Computed values

| crystal | space group | system | experiment | theory | remark | result |
|---|---|---|---|---|---|---|
| Ca2TeCl2 | P-3m1 | temperature: 300, mass of: Ca, mass: 87.6 | - | Boltzmann equation in r²SCAN+rVV10, with Ca's mass set to 87.6 | - | κ_l,avg (300 K, BTE, r2SCAN, mass of one element modified) 1.88 W/mK; maximum directional κ_L at 300 K from the r2SCAN phonon Boltzmann transport equation with one element's mass modified 1.98 W/mK; smallest principal component of the lattice thermal conductivity tensor at 300 K from the Boltzmann transport equation with r²SCAN and a modified mass for one element 1.82 W/mK; ratio of κ_ph along the most conductive direction to that along the least conductive at 300 K with one element assigned a different mass (Boltzmann transport, r²SCAN meta-GGA) 1.09; isotopically pure average lattice thermal conductivity at 300 K (r2SCAN, BTE, one element's mass changed) 1.89 W/mK; r²SCAN BTE mode-averaged phonon linewidth normalized by frequency at 300 K with mass substitution on one element 4.29 % |
| (201) α-magnesium orthogermanate surface | - | - | - | r²SCAN+rVV10 | - | E_surf 1.60 J m⁻² |
| CaSi2O5 | Pbam, #55 | - | CaSi2O5 (titanite A2/a, C2/c): bulk modulus 178.2 GPa (isothermal, A2/a phase stable above about 0.2 GPa, K' fixed at 4, high-pressure X-ray diffraction) | r2SCAN | - | bulk modulus 207 GPa |
| SnIn2O5 | Cmcm, #63 | - | - | r²SCANh | - | net magnetization 0.00 μ_B/atom |
| Hf4C3 | C2/m, #12 | - | - | r²SCAN+rVV10 | - | ρ 12.58 g/cm^3; signed distance to the hull of all other phases (positive above) 13 meV per atom; E_coh 8.13 eV per atom; N(E_F) 0.29 per eV per atom |
| CrSc3O6 | R-3, #148 | - | - | HSE06 | without scattering by spins | phonon thermal conductivity along a at 300 K from the BTE with HSE06 force constants 19.65 W/mK; κ_lat along the b axis at 300 K from the phonon Boltzmann equation in HSE06 19.65 W/mK; c-axis lattice thermal conductivity at 300 K from the Boltzmann transport equation with HSE06 17.58 W/mK; isotopically pure mean κ_L at 300 K (HSE06, BTE) 18.99 W/mK; κ_L along the highest-κ_L direction (BTE, HSE06, 300 K) 19.65 W/mK |
| zirconium digermanide | Cmcm, #63 | - | superconducting temperature 0.3 K (oC12 (ZrSi2)) | isotropic Eliashberg theory in PBEsol | - | superconducting T_c within the isotropic approximation to Eliashberg theory 0.0 K |
| (010) Sn2CaO3 surface | Pnma, #62 | - | - | r²SCAN+rVV10 | - | E_surf 0.21 J m⁻² |
| MgBeSi2P4 | I-4 | - | - | HSE06 with spin-orbit coupling, on the junction's k-mesh | - | computed bandgap of the junction crystal including SOC 1.94 eV |
| ordered Hf0.375Zr0.625N | P-6m2, #187 | - | - | r2SCAN | - | bulk modulus 267 GPa |
| Sc2OI3 | C2/m | (10-1) surface | - | r²SCAN+rVV10 | - | E_surf 0.15 J m⁻² |
| Ta2RuO7F | Cmmm, #65 | - | - | r2SCAN | - | r2SCAN BTE mean free path Λ_50 at 50% thermal conductivity accumulation at 300 K 27.7 nm; τ_4ph⁻¹/τ_tot⁻¹ for heat-carrying modes (r2SCAN-BTE, T = 300 K) 8.0 % |
| CrMgP2O7 | C2, #5 | - | - | r²SCAN+U | without LO-TO splitting | highest phonon wavenumber at q = 0 (without LO–TO splitting) 1172 1/cm |
| lanthanum copper oxyselenide | P4/nmm, #129 | - | - | r2SCAN | - | formation energy from the elements -2.22 eV per atom |
| sigma-nickel pyrophosphate | - | - | - | Boltzmann equation in the hybrid HSE06 | without scattering by spins | highest-to-lowest directional ratio of lattice thermal conductivity κ_l at 300 K obtained by solving the BTE with HSE06 1.33; smallest eigenvalue of the HSE06 κ_l tensor at 300 K 2.29 W/mK; direction-averaged lattice thermal conductivity κ_lat at 300 K from the HSE06 phonon BTE 2.64 W/mK |
| Hg2GeTe4 | I-4, #82 | - | - | r²SCAN+D4 | - | ρ 7.09 g/cm^3; signed distance to the hull of all other phases (positive above) -15 meV per atom |